Calculations on In₂Al₂P₂BiSb in No. 6 (periodic 3/3 multilayer) with DFT (PBE) yield a mean interatomic distance between antimony and its 4 nearest neighbouring atoms of 2.746 Å and a mean interatomic distance between bismuth and its 4 nearest neighbouring atoms of 2.807 Å.